## Sr3W2O9 in C2/c
HSE06 results
theoretical minimum direct band gap: 4.45 eV
theoretical electronic band gap Eg with SOC included: 4.39 eV
ρ_calc: 7.08 g/cc
energy relative to the most stable decomposition products: 29 meV/atom

## Ag2ZnGeTe3Se in Cm
HSE06 with spin-orbit coupling where it matters, at 300 K results
HSE06 density-of-states hole mass mdh: 0.31 m₀

## (010) LiAlSe2 surface in Pna21
HSE06, as a correction to r2SCAN+rVV10 results
HSE06-calculated ionization energy (IE): 6.89 eV
hybrid-functional (HSE06) electron affinity at the most stable facet: 2.67 eV

## (010) TiAlSi surface in Cmcm
r2SCAN results
work function: 4.28 eV

## Sr3Ta2O7 in I4/mmm
HSE06 results
ρ_calc: 7.35 g/cc
energy relative to the most stable decomposition products: 117 meV/atom

## (0001) Nb5Ge3C surface in P63/mcm
r2SCAN results
work function: 3.70 eV

## (11-1) Bi12In3WO28 surface in P1
r2SCAN results
remark: may be polar
surface energy γ: 0.59 J/m2

## Li4Bi2O5 in P-1
the study of doping limits (r2SCAN, against HSE06's band edges) results
p-type dopability limit above the valence band edge: 1.07 eV

## Li7Ta5O16 in P1, no spin
r2SCAN+U results
ρ_calc: 6.39 g/cc

## ScCuIn2 in Cmcm
r2SCAN results
bulk modulus B: 85 GPa

## (100) Y5Ag2Bi surface in I4/mcm
r2SCAN+rVV10 results
work function: 3.22 eV

## Cu7Ge in Fm-3m
PBEsol results
ΔEf: -0.01 eV per atom

## LaRhGe3 in I4mm
r2SCAN results
shear modulus: 51 GPa
modulus of elasticity in tension: 132 GPa

## Tl2PbZrSe4 in C2/c
r2SCAN results
ΔEf: -0.98 eV per atom

## PdGe2Si21O48 in C2
r2SCAN results
bulk modulus B: 36 GPa

## Ag16Cd8RhSi7O32 in P1
r2SCANh results
theoretical E_gap: 1.21 eV

## Y2AgCd in P4/mmm
r2SCAN results
shear modulus: 29 GPa
modulus of elasticity in tension: 75 GPa

## (100) CsTlO surface in C2/m
r2SCAN results
surface energy γ: 0.12 J/m2

## Fe3Co4Si in I4/mmm
r2SCAN results
minimum anti-site pair energy: 0.03 eV

## Zn2Sn2SbAs3 in C2
r2SCAN+rVV10 results
ρ_calc: 5.61 g/cc
energy relative to the most stable decomposition products: 14 meV/atom
cohesive energy of the solid: 2.96 eV per atom

## (001) NaNi2O4 surface in P2/m
r2SCAN+U results
remark: may be polar
surface energy γ: 1.28 J/m2

## VS2 in P63/mmc
r2SCAN+rVV10 results
remark: the magnetic order is undecided
magnetic moment: 0.31 μ_B/atom

## (10-10) CaBeO2 surface in P3121
r2SCAN results
surface energy γ: 1.45 J/m2

## Gd3InO6 in Ia-3, ion: O, by: vacancy, directions: 1
r2SCAN (on a learned potential's structures, which DFT didn't relax again where its forces were small, with any size correction from that potential's own relaxations) results
remark: here with no correction for the supercell's size
migration energy for vacancy-mediated O diffusion along the most favorable pathway: 0.83 eV

## InAl3Sb4 in P-43m, Cd-for-In substitution
a hydrogen-like model (on r2SCAN+rVV10's band mass) results
remark: a hydrogen-like estimate
acceptor energy level EA measured from the top of the valence band: 0.05 eV
trap depth of the deepest defect level, relative to the nearest band edge: 0.05 eV

## Sc2Zr3Ge4 in P21/c, (100) surface
the study of adsorption in BEEF-vdW (on RPBE's structures) results
BEEF-vdW ensemble standard deviation of the CO adsorption energy: 0.20 eV

## (211) YOsB4 surface in Pbam
r2SCAN+rVV10 results
surface energy γ: 2.58 J/m2

## La3GaTe2 in Fddd
r2SCAN+rVV10 results
magnetic moment: 0.00 μ_B/atom

## EuGe2-type CaSi2 in P-3m1
r2SCAN results
ρ_calc: 2.49 g/cc
energy relative to the most stable decomposition products: 20 meV/atom
cohesive energy of the solid: 4.22 eV per atom
N(EF): 0.16 per eV per atom
experiment: CaSi2 (R-3m): density 2.5 g/cm³ (298 K)

## TiSnO4 in Cmmm
a search for surface states (r2SCAN) results
remark: the crystal distorts in a learned potential
theoretical intrusion of empty surface bands into the bulk gap: 0.03 eV
theoretical intrusion of filled surface bands into the bulk gap: 0.00 eV
theoretical total extent of surface states into the band gap: 0.03 eV

## Ta2Ir3B5 in Imm2
r2SCAN results
theoretical E_gap: 0.00 eV

## Fe4Ti2O9 in P-1, (1-10) surface, on: anion
r2SCAN+U results
adsorption energy of atomic hydrogen on a surface anion: -0.41 eV